| crystal | space group | system | functional | remark | result |
|---|---|---|---|---|---|
| AlN (aluminum nitride) | - | As_Al center, charge-state-specific ground-state geometry | HSE06 | not checked against measurements | change in formation energy at a hydrostatic volume change of -1.5% (charge 0) 142 meV; change in formation energy at a hydrostatic volume change of +1.5% (charge 0) -142 meV; change in formation energy at -2% biaxial strain in the (001) plane (charge 0) 4 meV; change in formation energy at +2% biaxial strain in the (001) plane (charge 0) -31 meV; change in formation energy at -1% strain under uniaxial stress along [100] in the most favourable orientation (charge 0) 0 meV; change in formation energy at +1% strain under uniaxial stress along [100] in the most favourable orientation (charge 0) -6 meV |
| 4H-silicon carbide | - | (P_Si–F_C) defect complex, charge-state-specific ground-state geometry | HSE06 | not checked against measurements | change in formation energy at a hydrostatic volume change of -1.5% (charge +1, Fermi level at the valence band top) 121 meV; change in formation energy at a hydrostatic volume change of +1.5% (charge +1, Fermi level at the valence band top) -122 meV; change in formation energy at +2% biaxial strain in the (001) plane (charge +1, Fermi level at the valence band top) -349 meV; change in formation energy at -1% strain under uniaxial stress along [100] in the most favourable orientation (charge +1, Fermi level at the valence band top) 103 meV; change in formation energy at +1% strain under uniaxial stress along [100] in the most favourable orientation (charge +1, Fermi level at the valence band top) -72 meV |
| baddeleyite-type hafnium oxide | - | B_Hf center, charge-state-specific ground-state geometry | HSE06 | not checked against measurements | change in formation energy at a hydrostatic volume change of -1.5% (charge -1, Fermi level at the valence band top) 55 meV; change in formation energy at a hydrostatic volume change of +1.5% (charge -1, Fermi level at the valence band top) -33 meV; change in formation energy at -2% biaxial strain in the (001) plane (charge -1, Fermi level at the valence band top) 22 meV; change in formation energy at +2% biaxial strain in the (001) plane (charge -1, Fermi level at the valence band top) -99 meV; change in formation energy at -1% strain under uniaxial stress along [100] (charge -1, Fermi level at the valence band top) 89 meV; change in formation energy at +1% strain under uniaxial stress along [100] (charge -1, Fermi level at the valence band top) -90 meV |
| BN | F-43m | vanadium (V, which isn't a vacancy) on B's site, in its lowest form at each charge | HSE06 | not checked against measurements | change in formation energy at a hydrostatic volume change of -1.5% (charge -1, Fermi level at the valence band top) 468 meV; change in formation energy at a hydrostatic volume change of +1.5% (charge -1, Fermi level at the valence band top) -458 meV; change in formation energy at -2% biaxial strain in the (001) plane in the most favourable orientation (charge -1, Fermi level at the valence band top) 816 meV; change in formation energy at +2% biaxial strain in the (001) plane in the most favourable orientation (charge -1, Fermi level at the valence band top) -1199 meV; change in formation energy at -1% strain under uniaxial stress along [110] in the most favourable orientation (charge -1, Fermi level at the valence band top) 151 meV |
| Si (silicon) | - | (H_i–N_Si) defect complex, charge-state-specific ground-state geometry | HSE06 | - | change in formation energy at a hydrostatic volume change of -1.5% (charge 0) -131 meV; change in formation energy at a hydrostatic volume change of +1.5% (charge 0) 124 meV; change in formation energy at -2% biaxial strain in the (001) plane in the most favourable orientation (charge 0) -251 meV; change in formation energy at +2% biaxial strain in the (001) plane in the most favourable orientation (charge 0) 182 meV; change in formation energy at -1% strain under uniaxial stress along [110] in the most favourable orientation (charge 0) -137 meV; change in formation energy at +1% strain under uniaxial stress along [110] in the most favourable orientation (charge 0) -40 meV |
| wurtzite GaN | P63mc | interstitial N next to interstitial N, in its lowest form at each charge | HSE06 | not checked against measurements | change in formation energy at a hydrostatic volume change of -1.5% (charge 0) 365 meV; change in formation energy at a hydrostatic volume change of +1.5% (charge 0) -356 meV; change in formation energy at -2% biaxial strain in the (001) plane (charge 0) 658 meV; change in formation energy at +2% biaxial strain in the (001) plane (charge 0) -642 meV; change in formation energy at -1% strain under uniaxial stress along [100] in the most favourable orientation (charge 0) 14 meV; change in formation energy at +1% strain under uniaxial stress along [100] in the most favourable orientation (charge 0) -176 meV |
| β-gallium oxide | - | Re_Ga center, charge-state-specific ground-state geometry | HSE06 | the supercell may bias an open shell's anisotropy; not checked against measurements | change in formation energy at a hydrostatic volume change of -1.5% (charge +1, Fermi level at the valence band top) 81 meV; change in formation energy at a hydrostatic volume change of +1.5% (charge +1, Fermi level at the valence band top) -78 meV; change in formation energy at -2% biaxial strain in the (001) plane (charge +1, Fermi level at the valence band top) 153 meV; change in formation energy at +2% biaxial strain in the (001) plane (charge +1, Fermi level at the valence band top) -61 meV; change in formation energy at -1% strain under uniaxial stress along [100] (charge +1, Fermi level at the valence band top) 8 meV; change in formation energy at +1% strain under uniaxial stress along [100] (charge +1, Fermi level at the valence band top) -6 meV |
| MgO (magnesium oxide) | - | Nb_Mg center, charge-state-specific ground-state geometry | HSE06 | not checked against measurements | change in formation energy at a hydrostatic volume change of -1.5% (charge +3, Fermi level at the valence band top) 183 meV; change in formation energy at a hydrostatic volume change of +1.5% (charge +3, Fermi level at the valence band top) -178 meV; change in formation energy at -2% biaxial strain in the (001) plane in the most favourable orientation (charge +3, Fermi level at the valence band top) 476 meV; change in formation energy at +2% biaxial strain in the (001) plane in the most favourable orientation (charge +3, Fermi level at the valence band top) -256 meV; change in formation energy at -1% strain under uniaxial stress along [110] in the most favourable orientation (charge +3, Fermi level at the valence band top) 175 meV; change in formation energy at +1% strain under uniaxial stress along [110] in the most favourable orientation (charge +3, Fermi level at the valence band top) 57 meV |
| diamond-cubic Ge | Fd-3m | Ga on Ge's site, in its lowest form at each charge | HSE06 | - | change in formation energy at a hydrostatic volume change of -1.5% (charge -1, Fermi level at the valence band top) 8 meV; change in formation energy at a hydrostatic volume change of +1.5% (charge -1, Fermi level at the valence band top) -9 meV; change in formation energy at -2% biaxial strain in the (001) plane (charge -1, Fermi level at the valence band top) -90 meV; change in formation energy at +2% biaxial strain in the (001) plane (charge -1, Fermi level at the valence band top) -195 meV; change in formation energy at -1% strain under uniaxial stress along [110] (charge -1, Fermi level at the valence band top) -65 meV; change in formation energy at +1% strain under uniaxial stress along [110] (charge -1, Fermi level at the valence band top) -47 meV |
| L12 scandium trialuminide | - | Cd_Sc center | PBEsol | not checked against measurements | change in formation energy at a hydrostatic volume change of -1.5% 54 meV; change in formation energy at a hydrostatic volume change of +1.5% -54 meV; change in formation energy at -2% biaxial strain in the (001) plane 93 meV; change in formation energy at +2% biaxial strain in the (001) plane -129 meV; change in formation energy at -1% strain under uniaxial stress along [100] 20 meV; change in formation energy at +1% strain under uniaxial stress along [100] -26 meV |
| α-alumina | #167 | Br_O center, charge-state-specific ground-state geometry | HSE06 | not checked against measurements | change in formation energy at a hydrostatic volume change of -1.5% (charge +1, Fermi level at the valence band top) 396 meV; change in formation energy at a hydrostatic volume change of +1.5% (charge +1, Fermi level at the valence band top) -387 meV; change in formation energy at -2% biaxial strain in the (001) plane (charge +1, Fermi level at the valence band top) 868 meV; change in formation energy at +2% biaxial strain in the (001) plane (charge +1, Fermi level at the valence band top) -623 meV; change in formation energy at -1% strain under uniaxial stress along [100] in the most favourable orientation (charge +1, Fermi level at the valence band top) 142 meV; change in formation energy at +1% strain under uniaxial stress along [100] in the most favourable orientation (charge +1, Fermi level at the valence band top) -132 meV |
| cubic indium oxide | - | (O_i–Si_In) defect complex, charge-state-specific ground-state geometry | HSE06 | the supercell may bias an open shell's anisotropy; not checked against measurements | change in formation energy at a hydrostatic volume change of -1.5% (charge +2, Fermi level at the valence band top) -43 meV; change in formation energy at a hydrostatic volume change of +1.5% (charge +2, Fermi level at the valence band top) 29 meV; change in formation energy at -2% biaxial strain in the (001) plane in the most favourable orientation (charge +2, Fermi level at the valence band top) -63 meV; change in formation energy at +2% biaxial strain in the (001) plane in the most favourable orientation (charge +2, Fermi level at the valence band top) 16 meV; change in formation energy at -1% strain under uniaxial stress along [110] in the most favourable orientation (charge +2, Fermi level at the valence band top) -88 meV; change in formation energy at +1% strain under uniaxial stress along [110] in the most favourable orientation (charge +2, Fermi level at the valence band top) -82 meV |
| C | Fd-3m | Nb on C's site, in its lowest form at each charge | HSE06 | - | change in formation energy at a hydrostatic volume change of -1.5% (charge +1, Fermi level at the valence band top) 638 meV; change in formation energy at a hydrostatic volume change of +1.5% (charge +1, Fermi level at the valence band top) -622 meV; change in formation energy at -2% biaxial strain in the (001) plane in the most favourable orientation (charge +1, Fermi level at the valence band top) 1634 meV; change in formation energy at +2% biaxial strain in the (001) plane in the most favourable orientation (charge +1, Fermi level at the valence band top) -1214 meV; change in formation energy at -1% strain under uniaxial stress along [110] in the most favourable orientation (charge +1, Fermi level at the valence band top) 296 meV; change in formation energy at +1% strain under uniaxial stress along [110] in the most favourable orientation (charge +1, Fermi level at the valence band top) -416 meV |
| alpha-quartz silica | #154 | (H_i–P_Si) defect complex, charge-state-specific ground-state geometry | HSE06 | not checked against measurements | change in formation energy at a hydrostatic volume change of -1.5% (charge 0) 8 meV; change in formation energy at a hydrostatic volume change of +1.5% (charge 0) -6 meV; change in formation energy at -2% biaxial strain in the (001) plane (charge 0) 6 meV; change in formation energy at -1% strain under uniaxial stress along [100] in the most favourable orientation (charge 0) -29 meV; change in formation energy at +1% strain under uniaxial stress along [100] in the most favourable orientation (charge 0) -33 meV |
| monoclinic ZrO2 | P21/c | Rh on Zr's site, in its lowest form at each charge | HSE06 | not checked against measurements | change in formation energy at a hydrostatic volume change of -1.5% (charge -1, Fermi level at the valence band top) -8 meV; change in formation energy at a hydrostatic volume change of +1.5% (charge -1, Fermi level at the valence band top) 32 meV; change in formation energy at -2% biaxial strain in the (001) plane (charge -1, Fermi level at the valence band top) -45 meV; change in formation energy at +2% biaxial strain in the (001) plane (charge -1, Fermi level at the valence band top) 80 meV; change in formation energy at -1% strain under uniaxial stress along [100] (charge -1, Fermi level at the valence band top) 37 meV; change in formation energy at +1% strain under uniaxial stress along [100] (charge -1, Fermi level at the valence band top) -33 meV |
| InGaZnO4 (IGZO) | #10 | (F_i–Sn_Ga) defect complex, ordered cations, ground-state configuration in each charge state | HSE06 | the supercell may bias an open shell's anisotropy; not checked against measurements | change in formation energy at a hydrostatic volume change of -1.5% (charge +1, Fermi level at the valence band top) 314 meV; change in formation energy at a hydrostatic volume change of +1.5% (charge +1, Fermi level at the valence band top) -308 meV; change in formation energy at -2% biaxial strain in the (001) plane (charge +1, Fermi level at the valence band top) 336 meV; change in formation energy at +2% biaxial strain in the (001) plane (charge +1, Fermi level at the valence band top) -270 meV; change in formation energy at -1% strain under uniaxial stress along [100] (charge +1, Fermi level at the valence band top) 57 meV; change in formation energy at +1% strain under uniaxial stress along [100] (charge +1, Fermi level at the valence band top) -54 meV |